First-principles data

Q: What does LDA give for Zr₃Sb (Pm-3m, #221)?
A: The density of states within about 0.2 eV of the Fermi level is 1.369 states/eV per atom and the mean Fermi velocity is 3.305 10⁵ m/s.

Q: What does r2SCAN give for RuN2 (Pnnm) (at 9 GPa)?
A: The volume is 8.7 Å³/atom.

Q: What does r2SCAN give for TiGeO4 (I-4m2) (-3.6% biaxial strain in the (110) plane)?
A: The volume is 10.6 Å³/atom.

As measured, CdSnAs2 (I-42d) has a Young's modulus of 75.3 GPa.
Task: estimate the PBEsol result for cadmium tin diarsenide (P-4m2, #115).
Answer: shear modulus (Hill average) 22.54 GPa, Young's modulus (Hill average) 59.48 GPa, elastic constant C11 87.60 GPa, elastic constant C12 31.29 GPa, elastic constant C13 45.09 GPa and elastic constant C33 76.14 GPa

Task: estimate the HSE03 result for N3SO2F (Cc) (at 0.5 GPa).
Answer: theoretical smallest direct gap 5.863 eV

Task: estimate the vdW-DF2 result for NiAuPb2 (P-3m1) (-3.6% biaxial strain in the (10-10) plane) (remark: without LO-TO splitting).
Answer: top optical phonon 183 cm-1

Task: estimate the revPBE0 result for Ge₂N₂O (Cmc2₁, #36) (under uniaxial strain of +3% in the [010] direction).
Answer: theoretical band gap 5.19 eV

Q: What does mBEEF give for BaPt2Cu4 (I4/mmm)?
A: The energy of formation is -0.20 eV/atom.

Q: What does r2SCAN give for In3Al2P4Sb (R3m) (+1.5% biaxial strain in the (0001) plane)?
A: The lowest optical phonon at the zone centre (negative if imaginary) is 33.45 cm⁻¹.

Task: estimate the r2SCAN result for ordered MnRu₂Al₁.₅In₁.₅ (I4/mmm, #139) (lattice parameters set to Mn₂Fe₄Al₃In₃ values) (remark: without LO-TO splitting).
Answer: top optical phonon 325 cm-1

Task: estimate the r2SCAN result for Ba2La2O2SeS2 (C2/m).
Answer: highest zone-centre vibration of the computed cell 522.8 cm⁻¹ and energy of mixing from Ba2La2O2S3 and Ba2La2O2Se3 in the C2/m structure 19.38 meV/atom

Task: estimate the r2SCAN result for Ba5MgS6 (C2/m) (remark: without LO-TO splitting).
Answer: top optical phonon 247 cm-1